## LaSiH in Cmcm
r2SCAN results
volume per atom: 18 A^3/atom